First-principles data

At the r²SCAN+rVV10 level, a full inhibitor layer of imidazole (bound by imidazole → C3H3N2* + ½ H2) on bare Ru(0001) (1.57 nm² cell, 4.4 molecules per nm²) (remark: this form may be reached only by further steps) shows a mean length of the C-Ru bonds to the surface of 2.39 Å, a mean length of the N-Ru bonds to the surface of 2.18 Å, a mean Bader charge of a molecule's largest adsorbed fragment of -0.57 e and a change in the cell's dipole moment from the uninhibited surface (positive if its positive end points outward) of 0.41 e Å.